Calculated properties

Calculations on the MgTiTa(110) surface (space group P4/nmm) (9.2 Å thick) with PBEsol yield a surface energy of 1.75 J/m2.

Calculations on the Ba4P2O(110) surface (space group Cmce) (9.7 Å thick) with HSE06 yield a surface energy of 0.56 J/m2.

With r2SCAN+D3(BJ)-ATM, we obtain for the (11-20) surface of ilmenite-type ZnSiO3 (space group R-3) (7.1 Å film) (remark: doubtful: it includes the strain energy of another functional's geometry) a surface energy of 1.45 J/m2.

Calculations on the CoCuSn4(101) surface (space group P4/mmm) (14.4 Å thick) with r2SCAN (remark: doubtful: the cells may be in different spin or electronic states, so their differences needn't come from the stated change) yield a surface energy of 0.61 J/m2.